Ni on the Si site (NiSi) in zinc-blende Si₀.₅Ge₀.₅ [F4̄3m, No. 216] (an ordered alloy, charge -1, spin 1/2, about Cs symmetry, nucleus: Ge with 4 Si at 2.40 Å, 6.1 Å from the atom with the most spin, mean of 2 alike) was studied in PBEsol on HSE06 geometries (remark: not the lowest state that a search found; not HSE06's ground state; the isotropic part lacks core polarization), where its isotropic ⁷³Ge hyperfine constant equals -9.78 MHz and its uniaxial part (A∥ − A_iso)/2 of the Ge-73 hyperfine tensor equals -1.48 MHz.
Cu on Ge's site in rutile GeO2 [P42/mnm] (charge -2, spin 1/2, about C2h symmetry, nucleus: Ge with 6 O at 1.80 to 1.93 Å, 2.83 Å from the atom with the most spin, mean of 2 alike) was studied in PBEsol on HSE06 geometries (remark: the isotropic part lacks core polarization), where its isotropic ⁷³Ge hyperfine constant equals 6.00 MHz and its uniaxial part (A∥ − A_iso)/2 of the Ge-73 hyperfine tensor equals 0.16 MHz.
Within r2SCAN on HSE06 geometries, a substitutional Hg atom (HgGe) in germanium-I (at the measured lattice, charge -1, spin 1/2, about Cs symmetry, nucleus: Ge with 4 Ge at 2.44 to 2.46 Å, 6.23 Å from the atom with the most spin, mean of 2 alike) (remark: probably depends on the cell's size; sensitive to the k-mesh; the isotropic part lacks core polarization) is found to have an isotropic ⁷³Ge hyperfine constant of -5.71 MHz and a uniaxial part (A∥ − A_iso)/2 of the Ge-73 hyperfine tensor of -1.86 MHz.